r²SCAN+rVV10 run on pristine Cu(100), C atom (in C2H5; bonded to 2 H and C, and to 2 Cu of the surface) of the adsorbed product of the step ZnEt2 → ZnEt* + Et*, 0.99 nm⁻² coverage (remark: the product may have lower forms) finished: shortest C-H bond distance = 1.10 Å, distance from C to its farthest bonded H neighbor = 1.11 Å, d(C–C) = 1.52 Å, shortest adsorbate–surface C–Cu distance = 2.11 Å, largest C(adsorbate)–Cu(surface) bond distance = 2.14 Å, height h above the top non-H atom of the adsorbate-free slab = 1.8 Å
r²SCAN+rVV10 run on bare Ti(0001), C atom (in C2H5O; bonded to 2 H, O and C) of reacted EtOH (split into C2H5O (on Ti) and H (on Ti)), coverage 0.84 per nm² (remark: other products may be lower) finished: shortest C-H bond distance = 1.09 Å, distance from C to its farthest bonded H neighbor = 1.10 Å, C–O bond length = 1.45 Å, d(C–C) = 1.51 Å, height h above the top non-H atom of the adsorbate-free slab = 2.7 Å
r²SCAN+rVV10 run on bare W(110), C atom (in CH3; bonded to 3 H, and to 3 W of the surface; one of 3 alike) of the adsorbed product of the step AlMe* → Al* + Me* (earlier: AlMe3 monomer dissociates at its bond to Me, then the fragment gives Me to the face), coverage 0.88 per nm² (remark: the product may have lower forms) finished: shortest C-H bond distance = 1.11 Å, distance from C to its farthest bonded H neighbor = 1.12 Å, shortest adsorbate–surface C–W distance = 2.28 Å, largest C(adsorbate)–W(surface) bond distance = 2.44 Å, height h above the top non-H atom of the adsorbate-free slab = 1.7 Å
r²SCAN+rVV10 run on pristine Ru(0001), C atom (bonded to 3 H and Zn; one of 2 alike) of intact adsorbed ZnMe2, 0.99 nm⁻² coverage (remark: at best metastable, as a reacted form is lower) finished: shortest C-H bond distance = 1.09 Å, distance from C to its farthest bonded H neighbor = 1.10 Å, C–Zn bond length = 1.98 Å, height h above the top non-H atom of the adsorbate-free slab = 2.7 Å
r²SCAN+rVV10 run on bare anatase TiO2(101), C atom (bonded to 3 H and C; one of 3 alike) of intact adsorbed AlEt3, coverage 0.86 per nm² (remark: at best metastable, as a reacted form is lower) finished: shortest C-H bond distance = 1.09 Å, distance from C to its farthest bonded H neighbor = 1.10 Å, d(C–C) = 1.54 Å, height h above the top non-H atom of the adsorbate-free slab = 2.1 Å
r²SCAN+rVV10 run on H-terminated Si0.5Ge0.5(100)-(2×1) (one H per dimer atom), C atom (in C9H17N2Zr; bonded to 3 H and N; one of 4 alike) of the adsorbed product of the step Si-H* + ZrCp(NMe2)3 → Si-Zr(C5H5)(NMe2)2* + HNMe2, 0.82 nm⁻² coverage (remark: one random arrangement of the alloy; the product may have lower forms) finished: shortest C-H bond distance = 1.09 Å, distance from C to its farthest bonded H neighbor = 1.10 Å, C–N bond length = 1.45 Å, height h above the top non-H atom of the adsorbate-free slab = 3.4 Å
r²SCAN+rVV10 run on amorphous Ta2O5 with 4.7 OH per nm², C atom (in C8H26HfN4; bonded to 3 H and N; C-N 1.46 Å) of reacted Hf(NMe2)4 (turned into C8H26HfN4 (with H2 from the slab, on O)), coverage 0.79 per nm² (remark: one small patch, and a learned potential made the glass; the surface is metastable, as it has a lower form; other products may be lower) finished: shortest C-H bond distance = 1.09 Å, distance from C to its farthest bonded H neighbor = 1.10 Å, height h above the top non-H atom of the adsorbate-free slab = -1.2 Å
r²SCAN+rVV10 run on AlN(10-10) with one OH adsorbed at each top-layer Al site and one H at each top-layer N site, C atom (in C8H25HfN4; bonded to 3 H and N; one of 8 alike) of reacted Hf(NMe2)4 (split into C6H18HfN3 (on O) and C2H7N (with H from the slab, with no bond to the surface)), 1.08 nm⁻² coverage (remark: the surface is metastable, as it has a lower form; other products may be lower) finished: shortest C-H bond distance = 1.09 Å, distance from C to its farthest bonded H neighbor = 1.10 Å, C–N bond length = 1.45 Å, height h above the top non-H atom of the adsorbate-free slab = 4.4 Å
r²SCAN+rVV10 run on amorphous Al2O3 surface with OH at an areal density of 7.2 nm⁻², C atom (bonded to 3 H and O) of intact adsorbed Hf(MeCp)2Me(OMe), 0.45 nm⁻² coverage (remark: one small patch, and a learned potential made the glass; the surface is metastable, as it has a lower form; a bond of the surface opens) finished: shortest C-H bond distance = 1.09 Å, distance from C to its farthest bonded H neighbor = 1.10 Å, C–O bond length = 1.41 Å, height h above the top non-H atom of the adsorbate-free slab = 1.2 Å
r²SCAN+rVV10 run on bare C54-TiSi2(001), C atom (bonded to 2 H, and to 2 Si and Ti of the surface) of intact adsorbed CH2, coverage 0.64 per nm² (remark: the thin slab distorts; the surface is metastable, as it has a lower form) finished: shortest C-H bond distance = 1.11 Å, distance from C to its farthest bonded H neighbor = 1.12 Å, shortest adsorbate–surface C–Si distance = 1.94 Å, largest C(adsorbate)–Si(surface) bond distance = 1.95 Å, adsorbate–surface C–Ti bond length = 2.55 Å, height h above the top non-H atom of the adsorbate-free slab = 1.0 Å
r²SCAN+rVV10 run on Cl-terminated Ge(100)-(2×1) (one Cl per dimer atom), C atom (in C8H24HfN4; bonded to 3 H and N; C-N 1.48 Å; one of 2 alike) of reacted Hf(NMe2)4 (turned into C8H24ClHfN4 (with Cl from the slab, on Ge)), 0.78 nm⁻² coverage (remark: other products may be lower) finished: shortest C-H bond distance = 1.09 Å, distance from C to its farthest bonded H neighbor = 1.10 Å, height h above the top non-H atom of the adsorbate-free slab = -0.2 Å
r²SCAN+rVV10 run on hydroxylated α-cristobalite SiO2(101) (single silanols, 4.9 OH/nm²), C atom (in C2H7NOSb; bonded to 3 H and N; C-N 1.46 Å) of the adsorbed product of the step O-Sb(NMe2)2* + H2O → O-Sb(NMe2)(OH)* + HNMe2 (earlier: Sb(NMe2)3 binds at O-H and loses NMe2 as HNMe2), 0.61 nm⁻² coverage (remark: the product may have lower forms) finished: shortest C-H bond distance = 1.09 Å, distance from C to its farthest bonded H neighbor = 1.10 Å, height h above the top non-H atom of the adsorbate-free slab = 2.2 Å
r²SCAN+rVV10 run on hydroxylated monoclinic HfO2(-111), with 2.3 terminal OH and 2.3 bridging OH per nm², C atom (in C6H19N3OTa; bonded to 3 H and N; one of 6 alike) of the adsorbed product of the step O-Ta(NMe2)4* + H2O → O-Ta(NMe2)3(OH)* + HNMe2 (earlier: Ta(NMe2)5 binds at O-H and loses NMe2 as HNMe2), coverage 0.76 per nm² (remark: the product may have lower forms) finished: shortest C-H bond distance = 1.09 Å, distance from C to its farthest bonded H neighbor = 1.10 Å, C–N bond length = 1.46 Å, height h above the top non-H atom of the adsorbate-free slab = 1.8 Å
r²SCAN+rVV10 run on bare, unpassivated (100) TiN, C atom (in C4H10Al; bonded to 2 H, C and Al; one of 2 alike) of the adsorbed product of the step AlEt3 → AlEt2* + Et*, 0.86 nm⁻² coverage (remark: the product may have lower forms) finished: shortest C-H bond distance = 1.10 Å, distance from C to its farthest bonded H neighbor = 1.11 Å, d(C–C) = 1.54 Å, C–Al bond length = 2.01 Å, height h above the top non-H atom of the adsorbate-free slab = 2.7 Å
r²SCAN+rVV10 run on hydroxylated monoclinic ZrO2(-111), with 4.5 bridging OH per nm², C atom (in C7H11NZr; bonded to 3 H and N; one of 2 alike) of the adsorbed product of the step O-H* + O-Zr(C5H5)(NMe2)2* → (O)2Zr(C5H5)(NMe2)* + HNMe2 (earlier: ZrCp(NMe2)3 binds at O-H and loses NMe2 as HNMe2), coverage 0.75 per nm² (remark: the product may have lower forms) finished: shortest C-H bond distance = 1.09 Å, distance from C to its farthest bonded H neighbor = 1.10 Å, C–N bond length = 1.47 Å, height h above the top non-H atom of the adsorbate-free slab = 1.7 Å
r²SCAN+rVV10 run on pristine Pd(111), C atom (bonded to 3 H and O) of intact adsorbed MeOH, 0.95 nm⁻² coverage finished: shortest C-H bond distance = 1.09 Å, distance from C to its farthest bonded H neighbor = 1.10 Å, C–O bond length = 1.44 Å, height h above the top non-H atom of the adsorbate-free slab = 3.0 Å